Simulation summary

## TiMoCo4 (F-43m)
SCAN results
total magnetic moment per atom: 1.10 Bohr magnetons per atom

## MgCuO2 (Pmn21)
DFT-LDA results
total magnetic moment per atom: 0.18 Bohr magnetons per atom